Calculated properties

interstitial W in amorphous Ti37Al27C36 (relaxed from the largest voids, mean over sites) was studied in r²SCAN (remark: this method missed its lab check; a learned potential made the glass; an estimate, as the glass settled further at some sites; other atoms move most in some hops; single hops understate the barrier to diffusion), where its solution energy at the transition state of the lowest-barrier hop (bulk W reference) equals 2.35 eV.
Within RPBE on r2SCAN geometries, interstitial La in amorphous TaN (relaxed from the largest voids, mean over sites) (remark: the same calculation in r2SCAN missed its lab check; a learned potential made the glass; other atoms move most in some hops; some hops end in hardly any well; an estimate, as the glass settled further at some sites; single hops understate the barrier to diffusion) is found to have a solution energy at the transition state of the lowest-barrier hop (bulk La reference) of 2.20 eV.
Within RPBE on r2SCAN geometries, interstitial Ge in amorphous W2C (relaxed from the largest voids, mean over sites) (remark: the same calculation in r2SCAN missed its lab check; a learned potential made the glass; an estimate, as the glass settled further at some sites; single hops understate the barrier to diffusion) is found to have a solution energy at the transition state of the lowest-barrier hop (bulk Ge reference) of 3.29 eV.
interstitial Cu in amorphous Ti37Al27C36 (relaxed from the largest voids, mean over sites) was studied in RPBE on r2SCAN geometries (remark: the same calculation in r2SCAN missed its lab check; a learned potential made the glass; an estimate, as the glass settled further at some sites; other atoms move most in some hops; single hops understate the barrier to diffusion), where its solution energy at the transition state of the lowest-barrier hop (bulk Cu reference) equals 0.92 eV.